First-principles data

| Crystal | Case | Theory | Remark | Formation energy for E$_{F}$ in the middle of the band gap [eV] | Preferred defect charge q with the electron chemical potential at mid-gap [e] |
|---|---|---|---|---|---|
| zinc-blende InP | point defect Cu$_{\mathrm{i}}$, with the pure elements as reservoirs | r²SCAN+rVV10 with HSE06 band edges | a lower state may be missing; not checked against measurements | 1.03 | 1 |
| corundum-type Ga$_{2}$O$_{3}$ | point defect Si$_{\mathrm{O}}$, with the pure elements as reservoirs | rev-vdW-DF2 with HSE06 band edges | an unsure finite-size correction; not checked against measurements | 2.64 | 4 |